Calculations on m-ZrO2 (space group P21/c) with substitutional La at 6.25% of cation sites and H at 3.12% of anion sites (stress-free, one quasi-random Zr30La2O62H2 cell) with r2SCAN+rVV10 yield a ⟨ε^S⟩, static relative permittivity of 20.5, a lowest principal static κ at fixed strain of 16.9, an intermediate principal clamped static permittivity ε^S of 21.5 and a highest principal component of the static clamped-strain permittivity of 23.0.
Calculations on P21/c-Hf0.5Zr0.5O2 (clamped to the polar phase's (111) plane at +2% biaxial strain, in its own lowest orientation, one quasi-random Hf16Zr16O64 cell) with LDA (remark: not checked against measurements) yield a ⟨ε^S⟩, static relative permittivity of 19.6, a static ε^S33 in the film frame, long axis at ~55° and twofold axis at ~55° to the film normal, normal within the obtuse monoclinic angle of 20.2, a ⟨ε∞⟩ of 5.31, a lowest principal static κ at fixed strain of 16.5, an intermediate principal clamped static permittivity ε^S of 20.7 and a highest principal component of the static clamped-strain permittivity of 21.8.